PBEsol ΔSCF on r²SCAN+rVV10 geometries predicts that a surface O atom (bonded to H and Hf, and to Hf of the adsorbate; level with the adsorbate-free surface's top heavy atom) beside intact adsorbed Hf(NEtMe)4 on hydroxyl-covered monoclinic HfO2(-111) with OH densities of 2.3 nm⁻² (terminal) and 2.3 nm⁻² (bridging) (coverage 0.76 per nm²) (remark: its lab check passed, but had no case like this) has a BE(O 1s) relative to E_vac of the surface prior to adsorption (single-line experimental calibration) of 536.85 eV and an O 1s chemical shift referenced to the substrate's own O 1s line of 1.51 eV.

r²SCAN ΔSCF on r²SCAN+rVV10 geometries predicts that an O atom (bonded to H and C) of intact adsorbed EtCOOH on adsorbate-free Si(100) with buckled Si-Si dimers in a p(2×2) arrangement (coverage 0.85 per nm²) has a BE(O 1s) relative to E_vac of the surface prior to adsorption (single-line experimental calibration) of 537.22 eV.

r²SCAN ΔSCF on r²SCAN+rVV10 geometries gives a surface O atom (bonded to Si, and to Ga of the adsorbate; 0.4 Å below the adsorbate-free surface's top heavy atom) beside the adsorbed product of the step O-H* + (O)2GaEt* → (O)3Ga* + C2H6 (earlier: GaEt3 binds at O-H and loses Et as C2H6, then the grafted group loses Et as C2H6 to another O-H) on am-SiO2 with a surface OH concentration of 4.1 per nm² (coverage 0.69 per nm²) (remark: its lab check passed, but had no case like this; one small patch, and a learned potential made the glass; the surface is metastable, as it has a lower form; the product may have lower forms) a BE(O 1s) relative to E_vac of the surface prior to adsorption (single-line experimental calibration) of 537.26 eV, an O 1s chemical shift referenced to the substrate's own O 1s line of -0.95 eV, an initial-state contribution to the substrate-referenced oxygen 1s binding-energy shift of -0.76 eV and an O 1s core-level shift from the substrate line (final-state part only) of -0.19 eV.

r²SCAN ΔSCF on r²SCAN+rVV10 geometries gives a surface O atom (bonded to H and 2 Zn; donating an H bond to O; 0.1 Å above the adsorbate-free surface's top heavy atom) beside the adsorbed product of the step O-H* + Hf(NMe2)4 → O-Hf(NMe2)3* + HNMe2 on hydroxylated wurtzite ZnO(0001), with 5.6 bridging OH per nm² (coverage 0.92 per nm²) (remark: its lab check passed, but had no case like this; the slab has an unscreened polarization field; the slab's own field lowers the top's lines by roughly 0.2 eV against the substrate's; the product may have lower forms) a BE(O 1s) relative to E_vac of the surface prior to adsorption (single-line experimental calibration) of 533.70 eV, an O 1s chemical shift referenced to the substrate's own O 1s line of 0.43 eV and an initial-state contribution to the substrate-referenced oxygen 1s binding-energy shift of -0.37 eV.

r²SCAN ΔSCF on r²SCAN+rVV10 geometries gives an O atom (bonded to C and Al, and to Rh of the surface) of intact adsorbed AlMe2(OiPr) on bare Rh(111) (coverage 1.01 per nm²) (remark: its lab check passed, but had no case like this; partly dissociated, with a bond stretched by over 18%; at best metastable, as a reacted form is lower) an O 1s core-level binding energy (CLBE, Fermi-level reference, aligned to one measured peak) of 531.01 eV.

r²SCAN ΔSCF on r²SCAN+rVV10 geometries gives a surface O atom (bonded to 2 Zr, and to Mo of the adsorbate; 0.2 Å below the adsorbate-free surface's top heavy atom) beside the adsorbed product of the step O-H* + MoO2Cl2 → O-MoO2Cl* + HCl on hydroxylated m-ZrO2(001) slab with 7.5 bridge-bonded OH per nm² of surface (coverage 0.93 per nm²) (remark: its lab check passed, but had no case like this; the product may have lower forms) a BE(O 1s) relative to E_vac of the surface prior to adsorption (single-line experimental calibration) of 535.68 eV, an O 1s chemical shift referenced to the substrate's own O 1s line of 0.65 eV, an initial-state contribution to the substrate-referenced oxygen 1s binding-energy shift of 0.58 eV and an O 1s core-level shift from the substrate line (final-state part only) of 0.07 eV.

PBEsol ΔSCF on r²SCAN+rVV10 geometries gives a surface O atom (bonded to H and 2 Al, and to Al of the adsorbate; donating 2 H bonds to O; 0.1 Å above the adsorbate-free surface's top heavy atom) beside the adsorbed product of the step O-AlMe2* + O3 → O-AlMe(OOOMe)* (earlier: AlMe3 monomer binds at O-H and loses Me as CH4) on (0001)-oriented α-Al2O3 with its surface hydroxylated to 15.3 bridging OH per nm² (coverage 0.73 per nm²) (remark: its lab check passed, but had no case like this; the product may have lower forms) a BE(O 1s) relative to E_vac of the surface prior to adsorption (single-line experimental calibration) of 536.21 eV and an O 1s chemical shift referenced to the substrate's own O 1s line of 1.87 eV.

r²SCAN ΔSCF on r²SCAN+rVV10 geometries gives a surface O atom (bonded to O, Zn and In; 2.6 Å below the adsorbate-free surface's top heavy atom) beside reacted F2 (split into F (on Ga and Zn) and F (on Zn)) on InGaZnO4 (amorphous, bare surface) (coverage 0.86 per nm²) (remark: its lab check passed, but had no case like this; one small patch, and a learned potential made the glass; other products may be lower) a BE(O 1s) relative to E_vac of the surface prior to adsorption (single-line experimental calibration) of 538.13 eV, an O 1s chemical shift referenced to the substrate's own O 1s line of 2.10 eV, an initial-state contribution to the substrate-referenced oxygen 1s binding-energy shift of 2.05 eV and an O 1s core-level shift from the substrate line (final-state part only) of 0.05 eV.

RPBE ΔSCF on r²SCAN+rVV10 geometries predicts that an O atom (in C6H5CoO; bonded to C, and to 2 Mo of the surface) of the adsorbed product of the step CoCp(CO)2 → Co(C5H5)(CO)* + CO* on adsorbate-free Mo (110) facet (coverage 0.89 per nm²) (remark: its lab check passed, but had no case like this; the product may have lower forms) has an O 1s core-level binding energy (CLBE, Fermi-level reference, aligned to one measured peak) of 531.21 eV.

PBEsol ΔSCF on r²SCAN+rVV10 geometries gives an O atom (in Cl2MoO2; bonded to Mo, and to Al of the surface) of reacted MoO2Cl2 (split into Cl2MoO (on Al and Ru) and O (on Al and Ru)) on bare RuAl(110) surface (coverage 1.00 per nm²) (remark: its lab check passed, but had no case like this; other products may be lower) an O 1s core-level binding energy (CLBE, Fermi-level reference, aligned to one measured peak) of 530.39 eV.

PBEsol ΔSCF on r²SCAN+rVV10 geometries gives an O atom (in O3Ru; bonded to Ru, and to Ir of the surface; one of 2 alike) of reacted RuO4 (split into O3Ru (on Ir) and O (on Ir)) on adsorbate-free Ir (111) facet (coverage 0.98 per nm²) (remark: its lab check passed, but had no case like this; other products may be lower) an O 1s core-level binding energy (CLBE, Fermi-level reference, aligned to one measured peak) of 530.00 eV.

RPBE ΔSCF on r²SCAN+rVV10 geometries predicts that an O atom (bonded to 2 H, and to Ru of the surface) of intact adsorbed H2O on O-precovered Ru(0001) (0.25 ML, hcp sites, 2×2) (coverage 0.99 per nm²) has an O 1s core-level binding energy (CLBE, Fermi-level reference, aligned to one measured peak) of 533.60 eV.

r²SCAN ΔSCF on r²SCAN+rVV10 geometries gives a surface O atom (bonded to 3 Ti, and to Hf of the adsorbate; level with the adsorbate-free surface's top heavy atom; one of 3 alike) beside the adsorbed product of the step O-H* + HfCl4 → O-HfCl3* + HCl on TiN(111), with a full layer of O in the places of the next N, and H on one O in three (coverage 1.08 per nm²) (remark: its lab check passed, but had no case like this; an idealized termination; the product may have lower forms) an O 1s core-level binding energy (CLBE, Fermi-level reference, aligned to one measured peak) of 530.70 eV.